Computed values

| compound | theory | remark | energy of adsorption from the free atom (negative for stable adsorption) [eV] |
|---|---|---|---|
| single adatom of Ru on Cu(111) with one quarter of its top-layer sites taken by Ti | PBEsol | the same calculation in r2SCAN+rVV10 missed its lab check on metal adatoms; the added element's arrangement is assumed | -5.920 |